Simulation summary

OH-terminated amorphous SiO2 (4.1 OH/nm²), reaction O-H* + O-Fe(C5H5)* → (O)2Fe* + CpH (later ligand exchange; following O-H* + FeCp2 → O-Fe(C5H5)* + CpH; the grafted Fe is bonded to one O and one OH of the surface), slab model with a 1.45 nm² lateral cell | transition-state theory on rev-vdW-DF2//r2SCAN+rVV10 (remark: r2SCAN+rVV10 missed its lab check on barriers; a spin crossing wasn't calculated; a structure isn't fully relaxed; may be largely strain; one patch of a glass that a learned potential made; the path was followed in a higher electronic state) | log₁₀ of the first-order rate constant for barrier crossing at 100 °C, in s⁻¹: -2.1 | log₁₀ of the first-order rate constant for barrier crossing at 200 °C, in s⁻¹: 0.9 | log₁₀ of the first-order rate constant for barrier crossing at 300 °C, in s⁻¹: 2.9 | log₁₀ of the first-order rate constant for barrier crossing at 400 °C, in s⁻¹: 4.2
otherwise H-covered Si(110), reaction Si2H6(g) → SiH3* + SiH3* (dissociative adsorption) at two top atoms that face each other across a trough (bare Si and bare Si), 1.25 nm² cell | transition-state theory on rev-vdW-DF2//r2SCAN+rVV10 (remark: r2SCAN+rVV10 missed its lab check on barriers; a barrierless path may exist) | log10 of the surface reaction rate constant in s⁻¹, starting from the adsorbed state, at 800 °C: 9.9